DFT results

crystal  space group  functional  formation energy from the elements [eV/atom]
Ce2H(NH2)N2  Pm  r2SCAN+rVV10  -1.02